According to optB88-vdW//rev-vdW-DF2, the dissociation step *CH3C(O)2CHC(C)O → *CH3C(O)2CHCO + *C on the (100) facet of Rh (remark: the same calculation in rev-vdW-DF2 missed its lab check) has a forward activation barrier from the adsorbed reactant of 0.88 eV.

According to optB88-vdW//rev-vdW-DF2, *Mo(CH2CHCH2)4 → *Mo(CH2CHCH2)3(CH2CHCH) + *H on CH2CHCH2*-precovered Mo(110), 2.9 CH2CHCH2* nm⁻² (1.75 nm² surface supercell) (remark: the same calculation in rev-vdW-DF2 missed its lab check on clean surfaces' barriers; the layer rearranges into a higher form than its reference, and a lower one may exist; the search may have missed a lower arrangement of the layer; a lower path may have been missed) has a forward activation barrier from the adsorbed reactant of 0.73 eV.

At the optB88-vdW//rev-vdW-DF2 level, *HCOOH → *CHOH + *O on C2H5*-precovered Ru(10-15), 5.9 C2H5* nm⁻² (1.35 nm² surface supercell) (remark: the same calculation in rev-vdW-DF2 missed its lab check on clean surfaces' barriers; the layer rearranges into a higher form than its reference, and a lower one may exist; the layer has a lower arrangement that the search missed; the search may have missed a lower arrangement of the layer) shows a forward activation barrier from the adsorbed reactant of 1.04 eV.